Formula, Space group, System, Method, Density of states within about 0.2 eV of the Fermi energy [states/eV per atom]
Hf4TiN5, I4/m, "(100) surface, 7.0 Å film", MS1, 0.418